Computed values

Mg2ZnO3, (10-10) film, about 10 Å thick ({211} on the underlying cubic axes), with Cu for the outermost Mg; DFT (PBEsol); density of states within about 0.2 eV of the Fermi level: 0.435 states/eV per atom
indium lead telluride (InPbTe₂) in No. 123, (110) surface plane, 12.6 Å thick; PET-OMat-S (machine-learned potential); surface energy: 0.13 J/m2